Mg2CdPd3Zn2 (Immm) by r2SCAN+rVV10 => atomic volume 15.4 Å³/atom
Ba3Pt3Al2ZnIn3 (Cm) by HSE06 => atomic volume 26.9 Å³/atom
Mg2CaBN3 (P63/mmc), -0.5% biaxial strain in the (0001) plane by r2SCAN => atomic volume 14.2 Å³/atom
Sr2PtCuP2 (Amm2) by r2SCAN => atomic volume 21.4 Å³/atom
Ba2CuNiO4 (C2/m), under biaxial strain of -2% in the (001) plane by r2SCAN+rVV10 => atomic volume 15.2 Å³/atom
BaAl5 (P6/mmm) by HSE06 => atomic volume 23.0 Å³/atom
HfNbCS (P-6m2) by r2SCAN+SOC => atomic volume 14.3 Å³/atom
CsCaP (P4/nmm), under biaxial strain of +1% in the (001) plane by r2SCAN+D4 => atomic volume 35.0 Å³/atom
Y2InBiO7 (Ama2) by PBEsol => atomic volume 13.4 Å³/atom
K2SrLa3Ca6 (I4mm) by PBEsol => atomic volume 44.1 Å³/atom
Pd3Te2 (R32) by r2SCAN => atomic volume 21.5 Å³/atom
V2SiMoC4 (P3m1) by SCAN+rVV10 => atomic volume 11.4 Å³/atom